First-principles data

Task: estimate the PBEsol result for Rb₂PdCuF₆ in Fm-3m.
Answer: magnetic moment 0.06 μB per atom

Task: estimate the AM05+SOC result for PtNi₅ in P-6m2 (in the unit cell of CoNi₅).
Answer: magnetic moment 0.57 μB per atom

Q: What does r2SCAN give for Co₂NiAl in P4/mmm?
A: The magnetic moment is 0.78 μB per atom.

Task: estimate the HSEsol result for CuRuCo₄Ni₄ in P2/m.
Answer: magnetic moment 1.16 μB per atom

Task: estimate the r2SCAN result for NiCu in Pmmn.
Answer: magnetic moment 0.27 μB per atom

Task: estimate the PBEsol+SOC result for NbFeCoSi in F-43m.
Answer: magnetic moment 0.49 μB per atom

Q: What does LDA give for MnC₂ in P6/mmm (in the unit cell of MnB₂)?
A: The magnetic moment is 0.00 μB per atom.

Q: What does HISS give for MgVO₃ in Cmcm ((100) biaxial strain, ε = -0.8%)?
A: The magnetic moment is 0.20 μB per atom.

Q: What does r2SCAN give for MnRh2Al3 in P4/mmm (+2% biaxial strain in the (110) plane)?
A: The magnetic moment is 0.46 μB per atom.

Q: What does OFR2 give for AgNi2Co3 in P4/mmm?
A: The magnetic moment is 1.12 μB per atom.

Task: estimate the OFR2 result for infinite-layer CaFeO₂ in P4/mmm (in the unit cell of CaCuO₂).
Answer: magnetic moment 0.77 μB per atom

Task: estimate the r2SCAN result for Co₄Al₂InGe in Pmmm.
Answer: magnetic moment 0.28 μB per atom

Task: estimate the LDA result for FeNi₄ in Immm.
Answer: magnetic moment 0.99 μB per atom
Measurements on Ni0.8Fe0.2 (alloy, Fm-3m) find a saturation moment per atom of 1 μB.

Q: What does rVV10 give for GaPV₂O₈ in C2/m (in the unit cell of AlGaV₂O₈)?
A: The magnetic moment is 0.17 μB per atom.

Q: What does LDA give for MnNi₅ in Cmmm?
A: The magnetic moment is 0.93 μB per atom.

Task: estimate the MS1 result for Zr₆Cr₃IrPt₂ in Cmmm.
Answer: magnetic moment 0.20 μB per atom